crystal, space group, system, theory, remark, result
orthorhombic Ba₂F₆Pb, "Immm, #71", -, r2SCAN, -, lowest optical phonon at the zone centre (negative if imaginary) 28.80 cm⁻¹
trigonal La₃S₆Y, "P3m1, #156", -0.5% (11-20) biaxial strain, PBEsol, -, volume 24.7 Å³ per atom
ScNi4Cd, F-43m, -, WC, -, density of states within about 0.2 eV of the Fermi level 0.713 states/eV per atom
tetragonal Cu₄Si₂Y, "I4/mmm, #139", -, TM, doubtful: it includes the strain energy of another functional's geometry, energy of formation -0.24 eV per atom
rhombohedral CZn₃, "R-3m, #166", -, BEEF-vdW, -, energy of formation 0.72 eV per atom
monoclinic ordered ZrS₁.₅Se₀.₅, "C2/m, #12", -, vdW-DF-C09, doubtful: it includes the strain energy of another functional's geometry, energy of formation -1.72 eV per atom
LiAlGe, F-43m, -, r2SCAN, doubtful, computed smallest direct gap 1.971 eV
monoclinic N₃RuW₂, "Cm, #8", fixed TiW₂N₃ cell, rSCAN, -, density of states within about 0.2 eV of the Fermi level 0.426 states/eV per atom